First-principles data

Formula, System, Functional, Remark, Result
gallium mononitride, "fluorine–oxygen defect pair (F_{i}–O_{N}), Cs geometry, charge q = 0", r²SCAN, -, "bond length O-Ga (the shortest at the defect, 72-site cell, one k-point) 1.871 Å; bond length F-Ga (the shortest at the defect, 72-site cell, one k-point) 1.911 Å; net spin moment 0 μB"
"InGaZnO4 (amorphous, 6.9 surface OH per nm²)", "surface O atom (bonded to Ga, and to Sn of the adsorbate; 0.7 Å above the adsorbate-free surface's top heavy atom) beside the adsorbed product of the step O-H* + O-Sn(NMe2)3* → (O)2Sn(NMe2)2* + HNMe2 (earlier: Sn(NMe2)4 binds at O-H and loses NMe2 as HNMe2), 0.86 nm⁻² coverage", r2SCAN+rVV10, "one small patch, and a learned potential made the glass; the surface is metastable, as it has a lower form; the product may have lower forms", bond length O-Ga 1.80 Å; bond length O-Sn (to the adsorbate) 2.01 Å